{"formula": "amorphous Al2O3 on an amorphous SiO2 substrate", "case": "O atom (bonded to 2 Al at 1.73 to 1.74 Å with an angle of 104°; 5.4 Å into the amorphous Al2O3 from the interface) in a stack", "xc": "HSE06", "remark": "one small model of the interface", "intrinsic-atomic-orbital (IAO) charge of O (ground state) [e]": -0.93}
{"formula": "silicon carbide", "sg": "F-43m, cubic", "case": "PKA on the C sublattice, primary knock-on atom with 4 bonds to Si, given 39.1 eV of kinetic energy along [0.32 -0.48 1], 26° from head-on with a bonded neighbor, aimed 0.8 Å wide of the Si atom 1.7 Å ahead, one 184-atom simulation at 0 K", "xc": "r2SCAN molecular dynamics", "distance of the struck atom from its site (at 2.25 fs) [Å]": 0.55, "distance of the struck atom from its site (at 3.16 fs) [Å]": 0.75, "distance of the struck atom from its site (at 5.16 fs) [Å]": 1.10, "distance of the struck atom from its site (at 7.05 fs) [Å]": 1.34, "distance of the struck atom from its site (at 10.97 fs) [Å]": 1.86, "distance of the struck atom from its site (at 15.82 fs) [Å]": 2.51}
{"formula": "reaction Co(CH3CH(CH3)NCHCHNC(CH3)CH3)(iPr-dad)* → Co(iPr-dad)* + CH3CH(CH3)NCHCHNC(CH3)CH3* on Al/Co-terminated CoAl(110)", "case": "iPr-dad: 1,4-diisopropyl-1,4-diazabutadiene", "xc": "r2SCAN+rVV10//rev-vdW-DF2", "remark": "this method puts whole depositions too far uphill; the program warned about an electronic state; the energy of spin polarization is rev-vdW-DF2's; the slab's lower magnetic state isn't used", "reaction energy (each species adsorbed separately) [eV]": -0.45}
{"formula": "gas-phase reaction SnMe3(NiPr2) → SnHMe3 + iPrN=CMe2", "xc": "transition-state theory on CCSD(T)//PBE0-D3(BJ)", "remark": "not checked against measurements", "log10 of the high-pressure rate constant in s⁻¹ (200 °C)": -13.4, "log10 of the high-pressure rate constant in s⁻¹ (300 °C)": -8.8, "log10 of the high-pressure rate constant in s⁻¹ (400 °C)": -5.5}
{"formula": "AlN (wurtzite), Ca content 8.33% and Ge content 8.33% of cation sites", "case": "zero external stress, random alloy modelled by one Al40Ca4Ge4N48 SQS, no domain walls", "xc": "HSE06", "remark": "not checked against measurements", "elastic constant C11 [GPa]": 351, "elastic constant C12 [GPa]": 131, "elastic constant C13 [GPa]": 110, "elastic constant C33 [GPa]": 330, "elastic constant C44 [GPa]": 103}
{"formula": "reaction Al(N(CH3)2)2(acac)* → Al(N(CH3)2)2* + acac* on Al-terminated RuAl(100)", "case": "acac: acetylacetonate", "xc": "RPBE//rev-vdW-DF2", "activation barrier from the adsorbed reactant [eV]": 1.75, "energy of the transition state relative to the gas-phase reactant [eV]": 0.61}
{"formula": "gas-phase ion-pair formation e⁻ + Al(tBu) → Al⁺ + tBu⁻ + e⁻", "xc": "B2GP-PLYP-D3(BJ)//ωB97X-D3(BJ)", "remark": "not checked against measurements", "thermochemical threshold energy at 0 K [eV]": 8.46}
{"formula": "B2* → 2 B* on Al/Ir-terminated IrAl(110)", "xc": "RPBE//rev-vdW-DF2", "remark": "not checked against measurements", "reaction energy (each species adsorbed separately) [eV]": -0.95}
{"formula": "bare TiN(100)", "case": "reaction AlMe3 → AlMe2* + Me* (dissociative adsorption), 1.16 nm² cell", "xc": "r2SCAN+rVV10", "remark": "its electronic state is in doubt", "Bader charge of the reacting Al atom at the transition state [e]": 2.37, "Bader charge of the reacting C atom at the transition state [e]": -0.41}
{"formula": "SiO2/Si(001) stack (structure 3)", "case": "regular Si-Si bond with added H (charge +1; 1.1 Å into the Si from the interface; nearest its centre are Si at 0.8 Å, H at 1.4 Å and Si at 1.8 Å) in a stack", "xc": "PBEsol on HSE06 geometries", "remark": "atoms' shifts narrowly missed their lab check; one small model of the interface; the named bond stays whole, and another breaks", "initial-state Si 2p binding-energy shift caused by the defect (one atom 2.9 Å from the defect's centre) [eV]": 1.02, "initial-state Si 2p binding-energy shift caused by the defect (one atom 3.0 Å from the defect's centre) [eV]": 0.44, "initial-state O 1s binding-energy shift caused by the defect (one atom 3.4 Å from the defect's centre) [eV]": 0.42, "initial-state O 1s binding-energy shift caused by the defect (one atom 3.5 Å from the defect's centre) [eV]": 0.68, "initial-state Si 2p binding-energy shift caused by the defect (one atom 3.5 Å from the defect's centre) [eV]": 0.29, "initial-state Si 2p binding-energy shift caused by the defect (one atom 3.6 Å from the defect's centre, the 3rd highest in value of 3 sorts there) [eV]": 0.25}
{"formula": "lone Ca atom on a substrate-free pristine InSe single layer", "case": "relaxed adsorption geometry", "xc": "r2SCAN+rVV10", "Bader charge of Ca [e]": 1.45, "shortest Ca-Se distance [Å]": 2.77}
{"formula": "a-InGaZnO4 surface, OH coverage 6.9 nm⁻²", "case": "etch step HF(g) → F (on 1 Ga) + H (on 1 O) (HF splitting its H-F bond, starting over Ga and O), lateral cell area of 1.16 nm²", "xc": "transition-state theory on r2SCAN+rVV10", "remark": "not checked against measurements; one patch of a glass that a learned potential made; the surface is metastable, as it has a lower form", "log10 of the rate constant of crossing the barrier in s⁻¹ (from the adsorbed state, 25 °C)": 8.9, "log10 of the rate constant of crossing the barrier in s⁻¹ (from the adsorbed state, 250 °C)": 10.5, "log10 of the rate constant of crossing the barrier in s⁻¹ (from the adsorbed state, 600 °C)": 11.4}
{"formula": "In-Zn-O in the amorphous phase (In:Zn at. ratio 1:5)", "case": "O atom (neighbours Zn at 1.95 Å (which has 4 O), Zn at 1.96 Å (4 O), Zn at 1.96 Å (3 O), Zn at 2.08 Å (4 O); 2.51 Å from the defect) at interstitial H (charge 0; as H on metal; nearest metals Zn at 1.7 Å, Zn at 1.7 Å, Zn at 2.4 Å, Zn at 2.7 Å and Zn at 2.8 Å)", "xc": "HSE06 on r2SCAN geometries", "remark": "a learned potential made the glass; this form is never the stable one in HSE06", "net s spin on the atom (in its PAW sphere) [electrons]": 0.003, "net p spin on the atom (in its PAW sphere) [electrons]": 0.071}
{"formula": "amorphous HfO2 (6.7 F nm⁻²)", "case": "ligand transfer F* + Ga(NMe2)3 → NMe2* + GaF(NMe2)2, which hands NMe2 to a top Hf atom (originally bonded to 5 F and 1 O), lateral cell area of 1.19 nm²", "xc": "rev-vdW-DF2//r2SCAN+rVV10", "remark": "not checked against measurements; one patch of a glass that a learned potential made; the surface is metastable, as it has a lower form", "adsorption energy before reaction (negative if bound) [eV]": -2.01, "reaction energy (from the separated reactants to the adsorbed products, before desorption) [eV]": -0.74, "reaction energy (from the separated reactants to the separated products, in the surface's lowest form found) [eV]": 0.06}
{"formula": "free-standing 2H-WSe2 monolayer with Pt at the W site", "xc": "r2SCAN+rVV10", "remark": "such values missed their lab check", "transition level above valence band (+1/0) [eV]": 0.20, "transition level below conduction band (+1/0) [eV]": 1.50, "transition level relative to the vacuum level (+1/0) [eV]": -5.14, "transition level above valence band (0/-1) [eV]": 1.15, "transition level below conduction band (0/-1) [eV]": 0.55, "transition level relative to the vacuum level (0/-1) [eV]": -4.19}
{"formula": "monoclinic (P21/c) ZrO2 with Y on 12.5% and Si on 6.25% of cation sites and compensating vacancies on 3.12% of O sites", "case": "relaxed lattice parameters and positions (zero stress), one Zr26Y4Si2O62 SQS, no configurational averaging", "xc": "PBEsol", "remark": "not checked against measurements; the monoclinic phase is strongly distorted", "energy relative to the polar Pca21 phase [meV per formula unit]": -15.3}
{"formula": "CH2CCCH2CHC adsorbed on Ir(211)", "xc": "optB88-vdW//rev-vdW-DF2", "remark": "the same calculation in rev-vdW-DF2 missed its lab check", "formation energy (against CH4(g) and H2(g)) [eV]": 5.00}
{"formula": "Ga-Zn-O in the amorphous phase (Ga:Zn at. ratio 1:5)", "case": "Zn atom (bonded to 4 O; 2.79 Å from the defect) at interstitial H (charge -1; as H on metal; nearest metals Ga at 1.6 Å, Zn at 2.0 Å, Zn at 2.8 Å, Zn at 2.9 Å and Zn at 3.1 Å)", "xc": "r2SCAN", "remark": "such values missed their lab check; a learned potential made the glass; usually not the lowest form at this charge; includes a lasting rearrangement of the glass", "quadrupole coupling C_Q of ⁶⁷Zn [MHz]": -7.6, "field-gradient asymmetry η": 0.56}
{"formula": "neutral complex [Sb(H2PO4)(OH)2(H2O)2] in water", "case": "roughly square pyramidal, singlet, ligand bound by 1 phosphoryl O, protonated at phosphoryl O ×2; ligand, in any protonation state: phosphate", "xc": "ωB97M-V/SMD//B3LYP-D4 with no outer waters", "HOMO energy [eV]": -10.172, "LUMO energy (may be a diffuse state) [eV]": 0.688, "continuum solvation energy [kJ/mol]": -233.8, "dipole moment [D]": 23.83}
{"formula": "the reaction Al(CH3)* → Al* + CH3* on Ni(111)", "xc": "r2SCAN+rVV10//rev-vdW-DF2", "remark": "the same calculation in rev-vdW-DF2 missed its lab check", "activation barrier from the adsorbed reactant [eV]": 1.34}
{"formula": "zinc-blende InAs", "sg": "F-43m", "case": "Sb on In's site, charge +2, no free-carrier scattering, 1e20 defects/cm³", "xc": "PBEsol (partly with r2SCAN force constants) + T-matrix and Boltzmann transport", "remark": "the same calculation in r2SCAN missed its lab check on dopants that give free carriers; the defect's scattering is probably a little low; the host's gap nearly or wholly closes in this functional", "lattice thermal conductivity at 200 K [W/(m K)]": 25.3, "lattice thermal conductivity at 400 K [W/(m K)]": 11.8, "lattice thermal conductivity at 600 K [W/(m K)]": 7.39}
{"formula": "amorphous oxide with a metal composition of In:Ga:Zn = 1:3:2", "case": "Ga atom (with a share of the trapped electrons; neighbours O at 1.84, 1.85 and 1.92 Å; nearest metal Ga at 2.51 Å; 1.55 Å from the defect) at an O vacancy (charge 0; the missing O was bonded to 1 In and 3 Ga; nearest metals Ga at 1.4 Å, Ga at 1.5 Å, Ga at 2.4 Å, In at 2.4 Å and Ga at 3.2 Å)", "xc": "HSE06 ΔSCF on r2SCAN geometries", "remark": "not checked against measurements; a learned potential made the glass", "core-level Ga 2p binding-energy shift (relative to its element's mean in the defect-free film) [eV]": -0.45}
{"formula": "AlClF(ads) → AlF(ads) + Cl(ads) on Al-terminated γ-TiAl(110)", "xc": "harmonic transition-state theory on r2SCAN+rVV10//rev-vdW-DF2", "remark": "the same calculation in rev-vdW-DF2 missed its lab check on barriers; the slab's lower magnetic state isn't used", "log10 of the forward rate constant in s⁻¹ (200 °C)": 7.1, "log10 of the forward rate constant in s⁻¹ (300 °C)": 8.2, "log10 of the forward rate constant in s⁻¹ (400 °C)": 8.9, "log10 of the backward rate constant in s⁻¹ (300 °C, per site at unit coverages)": 11.7}
{"formula": "In-Zn-O in the amorphous phase (In:Zn at. ratio 5:1)", "case": "H atom (of a hydroxyl; nearest O at 0.966 and 2.24 Å; its O has Zn at 2.03 Å (which has 5 O), In at 2.15 Å (5 O), In at 2.30 Å (6 O)) at an O vacancy holding two H (charge +2; as one H on metal and a hydroxyl; the missing O was bonded to 4 In and 1 Zn; nearest metals Zn at 2.0 Å, In at 2.3 Å, In at 2.6 Å, In at 2.7 Å and In at 2.8 Å)", "xc": "LAK on r2SCAN geometries", "remark": "such values missed their lab check, which had only other elements; a learned potential made the glass", "quadrupole coupling C_Q of ²H [MHz]": 0.298, "field-gradient asymmetry η": 0.01}
{"formula": "reaction of adsorbed NH3 with adsorbed Cl to form adsorbed NH2 and adsorbed HCl on the Al-terminated (001) surface of θ-phase CuAl2", "xc": "harmonic transition-state theory on rev-vdW-DF2", "remark": "this method missed its lab check on barriers; a lower minimum lies just before the saddle", "log10 of the forward rate constant in s⁻¹ (200 °C, per site at unit coverages)": -3.7, "log10 of the forward rate constant in s⁻¹ (300 °C, per site at unit coverages)": -0.9, "log10 of the forward rate constant in s⁻¹ (400 °C, per site at unit coverages)": 1.1}
{"formula": "a-Si3N4 with 4.3 NH2/nm² and 4.3 NH/nm²", "case": "WF6 adsorbed on a full inhibitor layer of acetic acid (bound by AcOH + NH2* → C2H3O2* + NH3; 4.3 per nm²), cell footprint 1.16 nm², gas pressure set to 10 Pa", "xc": "transition-state theory on r2SCAN+rVV10", "remark": "not checked against measurements; one patch of a glass that a learned potential made; the slab has a lower form; with estimated vibrations", "log10 of the equilibrium fractional coverage by the intact molecule, ignoring reactions (400 °C)": -8.7}
{"formula": "C_Si near the interface of SiO2 with the polar (0001) and (000-1) faces of 4H-SiC", "case": "3.2 Å into the 4H-SiC from interface 1, the Si face, (0001), of 4H-SiC against SiO2, at a site bonded to 4 C, Fermi level at the VBM of 4H-SiC, against graphite and Si", "xc": "r2SCAN", "remark": "one site in one model; not checked against measurements", "formation energy (charge +1) [eV]": 4.69, "formation energy (charge 0) [eV]": 4.19, "formation energy (charge -1) [eV]": 6.97}
{"formula": "amorphous oxide with a metal composition of In:Ga:Zn = 2:1:1", "case": "O atom (neighbours Ga at 1.87 Å (which has 5 O), Ga at 1.89 Å (4 O), In at 2.12 Å (5 O)), defect-free quenched configuration #2, spectral broadening 1 eV, measured ZnO peak used as the energy calibration standard", "xc": "r2SCAN with half a core hole", "remark": "not checked against measurements; a learned potential made the glass", "peak cross-section of the O K-edge absorption (the only peak) [Mb]": 1.24}
{"formula": "the gas-phase dissociation Si(OMe)2(OEt) → Si(OMe)(OEt) + OCH3", "xc": "PBE0-D3(BJ)//ωB97X-D3(BJ)", "remark": "not checked against measurements", "bond dissociation energy at 0 K [eV]": 2.78}
{"formula": "free pair of neutral boron and chromium atoms", "case": "lowest potential curve found, separated-atom asymptote set to zero", "xc": "scalar-relativistic Hartree-Fock", "remark": "not checked against measurements", "interaction energy (0.8 Å apart) [eV]": 56.73, "interaction energy (0.9 Å apart) [eV]": 34.35, "interaction energy (1 Å apart) [eV]": 21.47, "interaction energy (1.1 Å apart) [eV]": 14.21, "interaction energy (1.2 Å apart) [eV]": 9.852, "interaction energy (1.3 Å apart) [eV]": 6.959}
{"formula": "the reaction COOH* → CO* + OH* on IrSi(011)", "xc": "non-spin-polarized r2SCAN+rVV10//rev-vdW-DF2 in VASP", "remark": "the same calculation in rev-vdW-DF2 missed its lab check; these minima needn't be the lowest", "forward barrier from the local minimum just before the transition state [eV]": 0.565, "reverse barrier from the local minimum just after the transition state [eV]": 1.977}
{"formula": "a free-standing (0001) film of 6 cation layers cut from wurtzite (P63mc) AlN", "case": "2×2 cell, with 2 × (F⁻ added on the positive face and H⁺ added on the negative face) per 33 Å² cell", "xc": "r2SCAN+rVV10", "remark": "not checked against measurements", "mean bond length of F bound to 1 cation (at the polarization's positive face) [Å]": 1.65, "mean Bader charge of F bound to 1 cation (at the polarization's positive face) [e]": -0.85, "mean bond length of N bound to 4 cations (at the polarization's positive face) [Å]": 1.88, "mean Bader charge of N bound to 4 cations (at the polarization's positive face) [e]": -2.40}